* Pd₄PtSn (Cmmm): r2SCAN meta-GGA imaginary dielectric function ε_2 (interband only) at 0.5 eV 89, imaginary dielectric function ε_2 (interband only) at 0.75 eV 50, imaginary dielectric function ε_2 (interband only) at 1 eV 44, imaginary dielectric function ε_2 (interband only) at 1.25 eV 39, imaginary dielectric function ε_2 (interband only) at 1.5 eV 30, imaginary dielectric function ε_2 (interband only) at 2 eV 20
* CdI2-type RhTe₂: r2SCAN+rVV10 imaginary dielectric function ε_2 (interband only) at 0.5 eV 29, imaginary dielectric function ε_2 (interband only) at 0.75 eV 24, imaginary dielectric function ε_2 (interband only) at 1 eV 21, imaginary dielectric function ε_2 (interband only) at 1.25 eV 19, imaginary dielectric function ε_2 (interband only) at 1.5 eV 17, imaginary dielectric function ε_2 (interband only) at 2 eV 20
* Sc₄Pd₂AgZn (R-3m): r2SCAN meta-GGA imaginary dielectric function ε_2 (interband only) at 0.5 eV 71, imaginary dielectric function ε_2 (interband only) at 0.75 eV 18, imaginary dielectric function ε_2 (interband only) at 1 eV 9.1, imaginary dielectric function ε_2 (interband only) at 1.25 eV 5.7, imaginary dielectric function ε_2 (interband only) at 1.5 eV 6.9, imaginary dielectric function ε_2 (interband only) at 2 eV 5.1
* Nb₃VRu (C2/m): r2SCAN meta-GGA imaginary dielectric function ε_2 (interband only) at 3 eV 22, imaginary dielectric function ε_2 (interband only) at 5 eV 15
* Ta6C5 (C2/m): r2SCAN meta-GGA imaginary dielectric function ε_2 (interband only) at 3 eV 14, imaginary dielectric function ε_2 (interband only) at 5 eV 10
* NbMnCo₄ (F-43m): r2SCAN meta-GGA imaginary dielectric function ε_2 (interband only) at 0.5 eV 84, imaginary dielectric function ε_2 (interband only) at 0.75 eV 69, imaginary dielectric function ε_2 (interband only) at 1 eV 55, imaginary dielectric function ε_2 (interband only) at 1.25 eV 43, imaginary dielectric function ε_2 (interband only) at 1.5 eV 32, imaginary dielectric function ε_2 (interband only) at 2 eV 26
* LaPdIn₅ (P4/mmm): r2SCAN meta-GGA imaginary dielectric function ε_2 (interband only) at 3 eV 9.9, imaginary dielectric function ε_2 (interband only) at 5 eV 6.1
* Cr₂Co₃Ni₃ (Pmmm): r2SCAN meta-GGA imaginary dielectric function ε_2 (interband only) at 0.5 eV 78, imaginary dielectric function ε_2 (interband only) at 0.75 eV 55, imaginary dielectric function ε_2 (interband only) at 1 eV 43, imaginary dielectric function ε_2 (interband only) at 1.25 eV 39, imaginary dielectric function ε_2 (interband only) at 1.5 eV 42, imaginary dielectric function ε_2 (interband only) at 2 eV 47
* CaHfZn17 (R3m): r2SCAN meta-GGA imaginary dielectric function ε_2 (interband only) at 3 eV 24, imaginary dielectric function ε_2 (interband only) at 5 eV 5.0
* Mg8Zn2Sn (C2/m): r2SCAN meta-GGA imaginary dielectric function ε_2 (interband only) at 0.5 eV 98, imaginary dielectric function ε_2 (interband only) at 0.75 eV 51, imaginary dielectric function ε_2 (interband only) at 1 eV 48, imaginary dielectric function ε_2 (interband only) at 1.25 eV 59, imaginary dielectric function ε_2 (interband only) at 1.5 eV 48, imaginary dielectric function ε_2 (interband only) at 2 eV 27
* Sc₃Co₂Si₇ (Cmmm): r2SCAN meta-GGA imaginary dielectric function ε_2 (interband only) at 0.5 eV 60, imaginary dielectric function ε_2 (interband only) at 0.75 eV 38, imaginary dielectric function ε_2 (interband only) at 1 eV 28, imaginary dielectric function ε_2 (interband only) at 1.25 eV 23, imaginary dielectric function ε_2 (interband only) at 1.5 eV 26, imaginary dielectric function ε_2 (interband only) at 2 eV 25
* MnCoPdAl (F-43m): r2SCAN meta-GGA imaginary dielectric function ε_2 (interband only) at 0.5 eV 5.3, imaginary dielectric function ε_2 (interband only) at 0.75 eV 2.1, imaginary dielectric function ε_2 (interband only) at 1 eV 3.5, imaginary dielectric function ε_2 (interband only) at 1.25 eV 7.4, imaginary dielectric function ε_2 (interband only) at 1.5 eV 11, imaginary dielectric function ε_2 (interband only) at 2 eV 22
* Y₂ScRhPd₂Sn₃ (Amm2): r2SCAN meta-GGA imaginary dielectric function ε_2 (interband only) at 0.5 eV 7.2, imaginary dielectric function ε_2 (interband only) at 0.75 eV 4.7, imaginary dielectric function ε_2 (interband only) at 1 eV 9.7, imaginary dielectric function ε_2 (interband only) at 1.25 eV 26, imaginary dielectric function ε_2 (interband only) at 1.5 eV 23, imaginary dielectric function ε_2 (interband only) at 2 eV 20
* PdCu₅Al₆ (Cmmm): r2SCAN meta-GGA imaginary dielectric function ε_2 (interband only) at 0.5 eV 75, imaginary dielectric function ε_2 (interband only) at 0.75 eV 39, imaginary dielectric function ε_2 (interband only) at 1 eV 38, imaginary dielectric function ε_2 (interband only) at 1.25 eV 41, imaginary dielectric function ε_2 (interband only) at 1.5 eV 42, imaginary dielectric function ε_2 (interband only) at 2 eV 32
* RhGe₂ (I4/mcm): r2SCAN meta-GGA imaginary dielectric function ε_2 (interband only) at 0.5 eV 34, imaginary dielectric function ε_2 (interband only) at 0.75 eV 24, imaginary dielectric function ε_2 (interband only) at 1 eV 23, imaginary dielectric function ε_2 (interband only) at 1.25 eV 23, imaginary dielectric function ε_2 (interband only) at 1.5 eV 25, imaginary dielectric function ε_2 (interband only) at 2 eV 20
* CaIr2Al2 (P4/mbm): r2SCAN meta-GGA imaginary dielectric function ε_2 (interband only) at 0.5 eV 34, imaginary dielectric function ε_2 (interband only) at 0.75 eV 29, imaginary dielectric function ε_2 (interband only) at 1 eV 31, imaginary dielectric function ε_2 (interband only) at 1.25 eV 22, imaginary dielectric function ε_2 (interband only) at 1.5 eV 18, imaginary dielectric function ε_2 (interband only) at 2 eV 18
* La₃Ni₂IrZn₃ (P-62m): r2SCAN meta-GGA imaginary dielectric function ε_2 (interband only) at 0.5 eV 90, imaginary dielectric function ε_2 (interband only) at 0.75 eV 54, imaginary dielectric function ε_2 (interband only) at 1 eV 48, imaginary dielectric function ε_2 (interband only) at 1.25 eV 35, imaginary dielectric function ε_2 (interband only) at 1.5 eV 26, imaginary dielectric function ε_2 (interband only) at 2 eV 16
* MgZnGa₄ (Pmmm): r2SCAN meta-GGA imaginary dielectric function ε_2 (interband only) at 0.5 eV 112, imaginary dielectric function ε_2 (interband only) at 0.75 eV 77, imaginary dielectric function ε_2 (interband only) at 1 eV 70, imaginary dielectric function ε_2 (interband only) at 1.25 eV 55, imaginary dielectric function ε_2 (interband only) at 1.5 eV 39, imaginary dielectric function ε_2 (interband only) at 2 eV 27
* Ti4WC4N (R-3m): r2SCAN meta-GGA imaginary dielectric function ε_2 (interband only) at 3 eV 13, imaginary dielectric function ε_2 (interband only) at 5 eV 11
* Fe2MnAl (P4mm): r2SCAN meta-GGA imaginary dielectric function ε_2 (interband only) at 3 eV 13, imaginary dielectric function ε_2 (interband only) at 5 eV 6.8
* SrNi2Si3 (Cmcm): r2SCAN meta-GGA imaginary dielectric function ε_2 (interband only) at 0.5 eV 44, imaginary dielectric function ε_2 (interband only) at 0.75 eV 46, imaginary dielectric function ε_2 (interband only) at 1 eV 42, imaginary dielectric function ε_2 (interband only) at 1.25 eV 33, imaginary dielectric function ε_2 (interband only) at 1.5 eV 29, imaginary dielectric function ε_2 (interband only) at 2 eV 20
* Sr3Pd2Ag7 (R-3m): r2SCAN meta-GGA imaginary dielectric function ε_2 (interband only) at 0.5 eV 75, imaginary dielectric function ε_2 (interband only) at 0.75 eV 49, imaginary dielectric function ε_2 (interband only) at 1 eV 31, imaginary dielectric function ε_2 (interband only) at 1.25 eV 19, imaginary dielectric function ε_2 (interband only) at 1.5 eV 12, imaginary dielectric function ε_2 (interband only) at 2 eV 6.7
* CaNi (Pnma): r2SCAN meta-GGA imaginary dielectric function ε_2 (interband only) at 3 eV 9.7, imaginary dielectric function ε_2 (interband only) at 5 eV 2.9
* ScAl (Pbam): r2SCAN meta-GGA imaginary dielectric function ε_2 (interband only) at 0.5 eV 38, imaginary dielectric function ε_2 (interband only) at 0.75 eV 31, imaginary dielectric function ε_2 (interband only) at 1 eV 32, imaginary dielectric function ε_2 (interband only) at 1.25 eV 30, imaginary dielectric function ε_2 (interband only) at 1.5 eV 28, imaginary dielectric function ε_2 (interband only) at 2 eV 22